Computed values

hydroxyl-covered monoclinic HfO$_2$(001) with a bridging OH density of 7.6 × 10¹⁴ cm⁻², F atom (bonded to Hf of the surface) of reacted F2 (split into 2 × F (on Hf)), θ = 0.95 nm⁻² | HSE06 ΔSCF on r2SCAN+rVV10 geometries (remark: not checked against measurements; other products may be lower) | core-level F 1s binding-energy shift (relative to F bonded to F in gaseous F2): -8.23 eV